1. trimethyl(pyrrolidino)silane adsorbed on bare θ-TaN(0001), ending in Ta, coverage 1.12 per nm², reacted: split into SiC6H14N (on Ta), CH2 (on Ta) and H (on Ta), 1 Si-C and 1 C-H bonds opened: vdW-DF2 (remark: the same calculation in r2SCAN+rVV10 missed its lab check; the surface is metastable, as it has a lower form; other products may be lower) reaction energy for chemisorption from the gas, with reaction at the surface (negative = exothermic) -2.10 eV
2. TiN(100) (clean surface), surface Ti atom (bonded to 5 N, and to N of the adsorbate; 0.1 Å below the adsorbate-free surface's top heavy atom) beside intact adsorbed 1,2,4-triazole, surface coverage 0.86 nm⁻²: r2SCAN ΔSCF on r2SCAN+rVV10 geometries (remark: its lab check passed, but had no case like this) Ti 2p3/2 core-level shift with respect to the substrate line 0.12 eV, initial-state component of the Ti 2p3/2 binding energy shift with respect to the substrate line 0.19 eV, final-state component of the Ti 2p3/2 CLS (referenced to the substrate line) -0.07 eV
3. the reaction AlH2(Cp)* → AlH2* + (Cp)* on Al/Ir-terminated IrAl(110): optB88-vdW//rev-vdW-DF2 (remark: this method puts whole depositions too far uphill; a bond is so stretched that an adsorbate may be little more than its pieces) reaction energy with each species adsorbed separately 0.17 eV
4. Br₂/Si(111):H, with each top-layer Si bonded to a single H, molecular adsorption, coverage 0.87 nm⁻²: r2SCAN+rVV10 (remark: at best metastable, as a reacted form is lower in r2SCAN+rVV10) net charge of the adsorbed species by Bader partitioning -0.13 e, adsorption-induced vacuum level shift 0.41 eV